Simulation summary

r2SCAN-D4//ωB97X-D3(BJ) run on gaseous Pt(CH3O)2F4 (remark: the singlet is spin-contaminated, so the true gap may be twice this; strong spin-orbit coupling is left out) finished: energy of the singlet relative to the triplet = 3.7 kJ/mol
r2SCAN-D4//ωB97X-D3(BJ) run on gaseous Ni(CH3N(CH3)NH)(tmeda)Cl, tmeda: tetramethylethylenediamine (remark: a ground state's spin is unsure) finished: energy of the singlet relative to the triplet = -12.5 kJ/mol
r2SCAN-D4//ωB97X-D3(BJ) run on gaseous Mo(OSi(NH2)3)(N(CH3)2)3 finished: energy of the singlet relative to the triplet = 19.6 kJ/mol
PW6B95-D3(BJ)//ωB97X-D3(BJ) run on gaseous Pt(CH3CH(CH3)O)F5 (remark: the singlet is spin-contaminated, so the true gap may be twice this; a species has a lower, rearranged form; strong spin-orbit coupling is left out) finished: energy of the singlet relative to the triplet = 2.2 kJ/mol
ωB97M-V//ωB97X-D3(BJ) run on gaseous Ru(SiHCl2)Cl3 finished: energy of the singlet relative to the triplet = 3.1 kJ/mol
PW6B95-D3(BJ)//ωB97X-D3(BJ) run on gaseous Pt(HCOO)F5 (remark: the singlet is spin-contaminated, so the true gap may be twice this; strong spin-orbit coupling is left out) finished: energy of the singlet relative to the triplet = 5.3 kJ/mol